Simulation summary

r2SCAN predicts that La2Ag5Al3 [P-4m2] has a 5d-projected local density of states at the Fermi level per eV per lanthanum atom of 1.38, a 4f-projected local density of states at the Fermi level per eV per lanthanum atom of 0.10, a 4d-projected local density of states at the Fermi level per eV per silver atom of 0.067 and a 3p-projected local density of states at the Fermi level per eV per aluminum atom of 0.38.